Calculated properties

an extra C atom in amorphous Ru37Ta37N26, in one cell, at the most stable site, with nearby atoms Ru 2.05, Ru 2.12, Ta 2.13, Ru 2.16, Ta 2.29, Ta 2.29 Å away, without zero-point energy
functional: PBEsol on rescaled r2SCAN geometries
remark: not checked against measurements; a learned potential made the glass
solution energy at the most stable site (per atom, from diamond): -0.35 eV

one additional S atom incorporated in an amorphous Ta36Si14N50 matrix, in one cell, at the most stable site, with nearby atoms Si 2.13, Ta 2.48, Ta 2.64, Ta 2.67 Å away, without zero-point energy
functional: RPBE on rescaled r2SCAN geometries
remark: not checked against measurements; a most stable site has a host atom moved to another place, and a lower one may have been missed; a learned potential made the glass
solution energy at the most stable site (per atom, from triplet S2 gas): -1.31 eV